Q: What does r²SCAN give for Pd1 Pt1 Zn3 in Cmcm?
A: The plasma frequency is 6.82 eV, the rms Fermi velocity is 9.23 ×10⁵ m/s, the resistivity times mean free path is 10.0 ×10⁻¹⁶ Ω m², the lowest plasma frequency is 5.65 eV, the highest plasma frequency is 7.39 eV and the resistivity times mean free path along best axis is 8.28 ×10⁻¹⁶ Ω m².

Task: estimate the r²SCAN result for Ag2 Ba3 Sn4 in C2/m.
Answer: plasma frequency 2.42 eV, rms Fermi velocity 3.48 ×10⁵ m/s, resistivity times mean free path 35.6 ×10⁻¹⁶ Ω m², lowest plasma frequency 1.26 eV, highest plasma frequency 3.03 eV and resistivity times mean free path along best axis 23.6 ×10⁻¹⁶ Ω m²

Q: What does r²SCAN give for Lu1 Np1 O1 P1 in Pmc2$_{1}$?
A: The plasma frequency is 0.84 eV, the rms Fermi velocity is 1.49 ×10⁵ m/s, the resistivity times mean free path is 121 ×10⁻¹⁶ Ω m², the lowest plasma frequency is 0.56 eV, the highest plasma frequency is 1.20 eV and the resistivity times mean free path along best axis is 66.9 ×10⁻¹⁶ Ω m².

Q: What does r²SCAN give for Rh1 Zn15 in P$\bar{6}$m2?
A: The plasma frequency is 6.16 eV, the rms Fermi velocity is 9.83 ×10⁵ m/s, the resistivity times mean free path is 13.6 ×10⁻¹⁶ Ω m², the lowest plasma frequency is 6.15 eV, the highest plasma frequency is 6.19 eV and the resistivity times mean free path along best axis is 12.9 ×10⁻¹⁶ Ω m².

Task: estimate the r²SCAN result for Mn$_{3}$N$_{2}$ (manganese(II) nitride) in R$\bar{3}$c.
Answer: plasma frequency 1.99 eV, rms Fermi velocity 2.41 ×10⁵ m/s, resistivity times mean free path 33.7 ×10⁻¹⁶ Ω m², lowest plasma frequency 1.84 eV, highest plasma frequency 2.26 eV and resistivity times mean free path along best axis 26.3 ×10⁻¹⁶ Ω m²

Q: What does r²SCAN give for In1 Ru4 Ti3 in R$\bar{3}$m?
A: The plasma frequency is 3.74 eV, the rms Fermi velocity is 3.58 ×10⁵ m/s, the resistivity times mean free path is 14.3 ×10⁻¹⁶ Ω m², the lowest plasma frequency is 3.69 eV, the highest plasma frequency is 3.84 eV and the resistivity times mean free path along best axis is 13.3 ×10⁻¹⁶ Ω m².

Task: estimate the r²SCAN result for ScRh2Sb in I4/mmm.
Answer: plasma frequency 2.79 eV, rms Fermi velocity 3.75 ×10⁵ m/s, resistivity times mean free path 27.3 ×10⁻¹⁶ Ω m², lowest plasma frequency 1.86 eV, highest plasma frequency 4.05 eV and resistivity times mean free path along best axis 15.4 ×10⁻¹⁶ Ω m²

Q: What does r²SCAN give for Ag7 Pt3 in Amm2?
A: The plasma frequency is 5.01 eV, the rms Fermi velocity is 7.68 ×10⁵ m/s, the resistivity times mean free path is 15.9 ×10⁻¹⁶ Ω m², the lowest plasma frequency is 4.61 eV, the highest plasma frequency is 5.53 eV and the resistivity times mean free path along best axis is 13.1 ×10⁻¹⁶ Ω m².